HSE06 (partly with r²SCAN force constants) + T-matrix and Boltzmann transport predicts that N on P's site in zinc-blende InP (F-43m) (neutral, 1e20 defects/cm³) (remark: the same calculation in r2SCAN missed its lab check) has an avg. phonon-defect scattering rate (ΔM only, f = 0.5 THz) of 0.00097 ns⁻¹, an avg. phonon-defect scattering rate (ΔM only, f = 1 THz) of 0.018 ns⁻¹, an avg. phonon-defect scattering rate (ΔM only, f = 1.5 THz) of 0.14 ns⁻¹, an avg. phonon-defect scattering rate (ΔM only, f = 2 THz) of 0.76 ns⁻¹ and an avg. phonon-defect scattering rate (ΔM only, f = 3 THz) of 0.70 ns⁻¹. PBEsol (partly with r²SCAN force constants) + T-matrix and Boltzmann transport gives substitutional Ge on the Ga site (Ge_Ga) in β-gallium sesquioxide (C2/m, #12) (tetrahedrally coordinated Ga site, charge state +1, free-carrier scattering neglected, defect concentration 1 × 10²⁰ cm⁻³) (remark: the same calculation in r2SCAN missed its lab check on dopants that give free carriers; the longest shear waves are probably too slow) an avg. phonon-defect scattering rate (ΔM only, f = 1 THz) of 0.00016 ns⁻¹. r²SCAN + T-matrix and Boltzmann transport predicts that Se on C's site in C (Fd-3m) (neutral, 1e20 defects/cm³) (remark: this method missed its lab check) has an avg. phonon-defect scattering rate (ΔM only, f = 4 THz) of 1.9 ns⁻¹, an avg. phonon-defect scattering rate (ΔM only, f = 6 THz) of 18 ns⁻¹, an avg. phonon-defect scattering rate (ΔM only, f = 8 THz) of 200 ns⁻¹, an avg. phonon-defect scattering rate (ΔM only, f = 12 THz) of 200 ns⁻¹, an avg. phonon-defect scattering rate (ΔM only, f = 16 THz) of 71 ns⁻¹ and an avg. phonon-defect scattering rate (ΔM only, f = 24 THz) of 75 ns⁻¹. r²SCAN + T-matrix and Boltzmann transport gives Au on Mg's site in MgO (Fm-3m) (charge -1, no free-carrier scattering, 1e20 defects/cm³) (remark: this method missed its lab check on dopants that give free carriers) an avg. phonon-defect scattering rate (ΔM only, f = 2 THz) of 12 ns⁻¹, an avg. phonon-defect scattering rate (ΔM only, f = 3 THz) of 560 ns⁻¹, an avg. phonon-defect scattering rate (ΔM only, f = 4 THz) of 170 ns⁻¹, an avg. phonon-defect scattering rate (ΔM only, f = 6 THz) of 46 ns⁻¹, an avg. phonon-defect scattering rate (ΔM only, f = 8 THz) of 27 ns⁻¹ and an avg. phonon-defect scattering rate (ΔM only, f = 12 THz) of 22 ns⁻¹.